{"formula": "zirconium monosulfide(100)", "sg": "P4/nmm, no. 129", "case": "8.9 Å thin film", "xc": "DFT (r2SCAN)", "electron work function [eV]": 3.18}
{"formula": "TiIr", "sg": "Cmcm", "case": "(010) surface, 8.2 Å film", "xc": "DFT (r2SCAN)", "electron work function [eV]": 4.42}
{"formula": "Re1 S1 Se3 W1", "case": "sheet", "xc": "optB88-vdW", "remark": "doubtful", "electron work function [eV]": 4.21}
{"formula": "Ir1 Pd1 Si2(010)", "sg": "Pmc21, no. 26", "case": "12.1 Å thin film", "xc": "hybrid DFT (HSE06)", "remark": "doubtful", "electron work function [eV]": 4.34}